DFT results

According to transition-state theory on rev-vdW-DF2//r²SCAN+rVV10 (no better than guessing on published processes), the initial uptake of MoCl5 after the inhibitor isopropanol (100 Pa; a full layer wherever it stays) on bare W(110) versus amorphous Si3N4 with 4.3 NH2 and 4.3 NH per nm² (precursor at 10 Pa) (remark: this method missed its lab check on sticking probabilities; first steps on ideal surfaces, not a film's selectivity; one patch of a glass that a learned potential made; the limits are for a further step that takes 1 s or no time; the slab has a lower form; this approach missed its lab check on selectivity; uptake on Si3N4 is rough; uptake on W(110) is rough) has a lower limit of the common logarithm of the W(110)-to-Si$_3$N$_4$ uptake-rate ratio at 550 °C of 0.4 and an upper end of the range of log10(rate on W(110) / rate on Si$_3$N$_4$) for uptake at 550 °C of 1.4.